We ran r2SCAN+rVV10, for the best-conducting or the mean polarisation on BaZnBi2 (I4/mmm, no. 139) (remark: above a zero of ε1 at 1.55 eV that is too damped to count) and found that its energy of the lowest plasmon for the best-conducting or the mean polarisation is 11.21 eV.

When Np2Ni3Si5 (Ibam) is calculated with r2SCAN, for the best-conducting or the mean polarisation (remark: above a zero of ε1 at 0.99 eV that is too damped to count), the energy of the lowest plasmon for the best-conducting or the mean polarisation is 17.75 eV.

When HfTi2C3 (Immm, no. 71) is calculated with r2SCAN, for the best-conducting or the mean polarisation (remark: above a zero of ε1 at 0.89 eV that is too damped to count), the energy of the lowest plasmon for the best-conducting or the mean polarisation is 16.52 eV.

When Ac3SnSe2 (P-3m1, no. 164) is calculated with r2SCAN+rVV10, for the best-conducting or the mean polarisation (remark: above a zero of ε1 at 1.11 eV that is too damped to count), the energy of the lowest plasmon for the best-conducting or the mean polarisation is 11.53 eV.

We ran r2SCAN, for the best-conducting or the mean polarisation on FeSiB (C2/m, no. 12) (remark: above a zero of ε1 at 0.60 eV that is too damped to count) and found that its energy of the lowest plasmon for the best-conducting or the mean polarisation is 23.16 eV.

We ran r2SCAN, for the best-conducting or the mean polarisation on L12 Fe3Ge (remark: above a zero of ε1 at 3.94 eV that is too damped to count) and found that its energy of the lowest plasmon for the best-conducting or the mean polarisation is 18.57 eV.

We ran r2SCAN, for the best-conducting or the mean polarisation on Fe4Ni (R-3m) and found that its energy of the lowest plasmon for the best-conducting or the mean polarisation is 7.03 eV.

When BaMg6Zn2 (P2/m, no. 10) is calculated with r2SCAN, for the best-conducting or the mean polarisation, the energy of the lowest plasmon for the best-conducting or the mean polarisation is 10.23 eV.